Q: What does hybrid DFT (HSE06) give for a (101̄0)-oriented surface of Sr₆RhSb₂ (No. 189) (thickness t = 7.5 Å)?
A: The density of states within about 0.2 eV of the Fermi level is 0.505 states/eV per atom.